Calculated properties

rMS-RPBEl predicts that Au₅Pt (Cmmm, No. 65) (-3.6% biaxial strain parallel to (100), zero out-of-plane strain) has a density of states within about 0.2 eV of the Fermi level of 0.295 states/eV per atom, an energy relative to the unstrained cell of 59.93 meV/atom and a mean in-plane stress, positive in tension of -17.91 GPa.